## isolated Mn adatom on fully H-terminated diamond(111), one H per top C atom
r2SCAN+rVV10 results
remark: this method missed its lab check on barriers; the search for paths was incomplete; a saddle lies slightly off the traced path
E_d (hopping, easiest direction): 0.003 eV

## single adatom of Co on the Cu(100) substrate capped with one pseudomorphic Zn layer
RPBE results
remark: not checked against measurements; a lower site may have been missed; the adatom is metastable, as it's lower once it enters or rearranges the surface; the adatom is partly embedded, or the surface buckles under it; the added element's arrangement is assumed
E_d (hopping, easiest direction): 0.436 eV
adatom–surface atom exchange barrier, E_ex: 0.396 eV

## a single Pt adatom on Au(111) under 3% of biaxial tension
RPBE results
remark: not checked against measurements
E_d (hopping, easiest direction): 0.181 eV
adatom–surface atom exchange barrier, E_ex: 0.379 eV

## isolated Ag adatom on 2 ML of pseudomorphic Ag on Pt(111)
RPBE results
remark: not checked against measurements; the added element's arrangement is assumed
E_d (hopping, easiest direction): 0.021 eV

## lone Ag ad-atom on Al(110)
DFT-PBEsol results
remark: the same calculation in r2SCAN+rVV10 missed its lab check on barriers
E_d (hopping, easiest direction): 0.499 eV
surface migration energy by the hopping mechanism, second easiest direction: 0.971 eV
adatom–surface atom exchange barrier, E_ex: 0.375 eV

## isolated Au adatom on strained Ru(0001) (in-plane ε_xx = ε_yy = −3%)
DFT-PBEsol results
remark: not checked against measurements
E_d (hopping, easiest direction): 0.101 eV

## single W adatom on Ta(110) with Ga in a quarter of its top layer
DFT-PBEsol results
remark: not checked against measurements; the added element's arrangement is assumed
E_d (hopping, easiest direction): 1.534 eV
adatom–surface atom exchange barrier, E_ex: 1.024 eV

## lone P ad-atom on Rh(111)
RPBE results
remark: the same calculation in r2SCAN+rVV10 missed its lab check on barriers
E_d (hopping, easiest direction): 0.431 eV